DFT results

Crystal, Space group, Case, Method, Remark, Result
In2PbS2Te2, R3m, -, DFT (LDA), -, density of states within about 0.2 eV of the Fermi level 0.606 states/eV per atom
D022 titanium trialuminide, -, under uniaxial strain of -0.8% in the [110] direction, DFT-PBE, -, "density of states within about 0.2 eV of the Fermi level 0.435 states/eV per atom; mean Fermi velocity 4.633 10⁵ m/s; energy relative to the unstrained cell 0.901 meV/atom; uniaxial stress, positive in tension -2.117 GPa"
SnReTe4, P-6m2, -, DFT-PBEsol, -, density of states within about 0.2 eV of the Fermi level 0.653 states/eV per atom
Cu2Ir, P-3m1, -, WC, -, density of states within about 0.2 eV of the Fermi level 0.706 states/eV per atom
TiNbO4, Cmmm, -2.25% uniaxial strain along [100], DFT-PBEsol, -, "density of states within about 0.2 eV of the Fermi level 0.583 states/eV per atom; energy relative to the unstrained cell 8.308 meV/atom; uniaxial stress, positive in tension -10.76 GPa"
C5NbSi4, I-4m2, under uniaxial strain of -0.5% in the [001] direction, DFT-PBE, -, "density of states within about 0.2 eV of the Fermi level 0.293 states/eV per atom; energy relative to the unstrained cell 0.240 meV/atom; uniaxial stress, positive in tension -1.308 GPa"
CuSnO2, P4mm, -, PBE+rVV10L, doubtful, density of states within about 0.2 eV of the Fermi level 0.395 states/eV per atom
Ca2FeMoBi4, P-4m2, at 3 GPa, DFT-PBE, -, density of states within about 0.2 eV of the Fermi level 0.598 states/eV per atom; spin polarisation near the Fermi level -15.79 %; largest spin moment on one atom 2.423 μB
Ni3Bi4, C2/m, -, DFT (LDA), -, density of states within about 0.2 eV of the Fermi level 0.512 states/eV per atom
Mg3In, Pm-3m, on the lattice of Ag3In, revPBE, -, density of states within about 0.2 eV of the Fermi level 0.368 states/eV per atom; mean Fermi velocity 10.09 10⁵ m/s
SbS, P63/mmc, -, DFT (LDA), -, density of states within about 0.2 eV of the Fermi level 0.416 states/eV per atom; mean Fermi velocity 9.247 10⁵ m/s
Mn3Al, I4/mmm, +1% biaxial strain in the (001) plane, optB86b-vdW, -, "density of states within about 0.2 eV of the Fermi level 0.985 states/eV per atom; mean Fermi velocity 2.480 10⁵ m/s; spin polarisation near the Fermi level -50.10 %; largest spin moment on one atom 2.500 μB; energy relative to the unstrained cell 0.786 meV/atom; mean in-plane stress, positive in tension 1.109 GPa"